Computed values

rev-vdW-DF2//r²SCAN+rVV10 gives XeF2* on hexagonal La2O3(0001) hydroxylated to 10.0 OH per nm² (coverage 0.83 per nm², reacted: split into Xe (unbound) and 2 × F (on La), 2 Xe-F bonds opened) (remark: not checked against measurements; one of several forms of this termination; the surface is metastable, as it has a lower form; other products may be lower) a reactive chemisorption energy, gas-phase reference (negative = exothermic) of -4.23 eV. r²SCAN+rVV10 predicts that 3-hexyne adsorbed on Si(100)-(2×1), with one Cl on each dimer atom (coverage 0.85 per nm², reacted: C6H10Cl (with Cl from the surface, on Si)) (remark: not checked against measurements; other products may be lower) has a reactive chemisorption energy, gas-phase reference (negative = exothermic) of -0.51 eV. ωB97M-V//r²SCAN+rVV10 predicts that CO on hydroxylated bixbyite In2O3(111) with 3.4 bridging OH per nm² (coverage 0.56 per nm², reacted: CHO2 (with OH from the surface, on In)) (remark: not checked against measurements; other products may be lower) has a reactive chemisorption energy, gas-phase reference (negative = exothermic) of -0.27 eV. r²SCAN+rVV10 predicts that TiCl4 adsorbed on bare RuO2(110) (coverage 0.85 per nm², reacted: split into TiCl2 (on O and Ru) and 2 × Cl (on Ru), 2 Ti-Cl bonds opened) (remark: this method missed its lab check; the slab's magnetism is unchecked; the slab's magnetism is probably much exaggerated; other products may be lower) has a reactive chemisorption energy, gas-phase reference (negative = exothermic) of -3.36 eV.